When a (001)-oriented surface of Yb₂PbS₄ [No. 62] (top layer S, then S and Pb) is calculated with r2SCAN+rVV10, the atom-projected moment m of the Yb atoms closest to the surface is 0.46 Bohr magnetons.